PBEsol on HSE06 geometries run on B1 MgO, S_O, charge +1, spin 1/2, about D2h symmetry, nucleus: Mg with 6 O at 2.10 to 2.11 Å, 3.63 Å from the atom with the most spin, mean of 4 alike (remark: the isotropic part lacks core polarization) finished: isotropic ²⁵Mg hyperfine coupling a = 0.56 MHz, axial ²⁵Mg hyperfine coupling b (A∥ = a + 2b) = -0.05 MHz